According to r²SCAN, Zr4BN2 (C2/m) has a formation enthalpy of -1.3 eV/atom.
At the r²SCAN level, HfZr3O8 (P-1) shows a net spin moment of 0.0 μB per atom.
At the r2SCAN+rVV10 level, Sr9Bi3N2 (P-3m1) shows a net spin moment of 0.0 μB per atom.
According to r2SCAN+U, CaCu(SeO3)2 (C2/c) has a maximum local magnetic moment of 0.68 Bohr magnetons, a magnetization of 0.00 T and a lowest energy among non-FM spin configurations, referenced to FM of -4 meV per magnetic atom.
According to r²SCAN, a (110)-oriented MnNiSn surface (F-43m) has a workfunction of 4.3 eV.
According to r²SCAN, a (10-10)-oriented Gd3ZnAlS7 surface (P63) has a specific surface energy of 0.6 J/m2.
According to HSEsol, NaScSnO4 (Pmc21) has a formation enthalpy of -2.5 eV/atom.
At the r²SCAN level, Hf3P (P42/n) shows a width of the energy window where the principal components of Re ε differ in sign of 0.00 eV, a C* value in CIELAB colour space of 4, a lightness index L* of 78, an a* value of 0.00, a colour coordinate b* of 4.3 and a smallest principal plasma frequency ħω_p of 1.47 eV.
At the perturbation theory (r2SCAN) level, rock-salt InN (Fm-3m) shows an AMSET input high-frequency relative permittivity of 8.9.
At the r²SCAN level, Sr2Ge3O8 (P63mc) shows a shear modulus of 31 GPa and a modulus of elasticity of 85 GPa.
According to r²SCAN, a (20-21)-oriented langasite-type Ca3Al3NbSi2O14 surface has a specific surface energy of 1.3 J/m2.
At the r2SCAN, intrinsic part, bands filled at 300 K level, ScTa4C5 (I4/m) shows a SHC for spin along the spin-current direction (r2SCAN) of 44 ħ/e S/cm and an intrinsic spin Hall conductivity calculated with r²SCAN of -155 ħ/e S/cm.
At the r²SCAN level, Rh5Sn (Cmmm) shows a density of 11.96 g cm⁻³, a decomposition energy ΔEd (compound minus competing phases) of 36 meV per atom, a crystal binding energy relative to isolated atoms of 5.21 eV/atom and a N(EF) of 1.13 per eV per atom.
According to anisotropic Eliashberg theory in r2SCAN, Zr3InC2 (P63/mmc) has an anisotropic Eliashberg Tc (r2SCAN, with any spin-orbit correction) of 0.0 K.
According to r²SCAN, ErFe6Ga6 (Immm) (remark: 4f moments left out) has a net spin moment of 1.0 μB per atom.
At the r2SCAN, at 300 K with vibrations level, Sr2InOsO6 (P21/c) shows a V(300 K) from r2SCAN with phonon contributions of 13.27 Å^3/atom.